Crystal & Symmetry & Case & Method & Remark & E_f [eV] \\
\hline
Al2NP & P3m1 & neutral native P interstitial, -2% biaxial strain in the (0001) plane of the ordered structure, 36-atom supercell, referenced to the pure elements & PW91 & doubtful: it includes the strain energy of another functional's geometry & 2.43 \\
zirconium molybdenum nitride ZrMoN2 & P-6m2 & neutral antisite Mo on the Zr sublattice, 36-site supercell, all Δμ = 0 relative to the elemental phases & PBEsol & - & 1.99 \\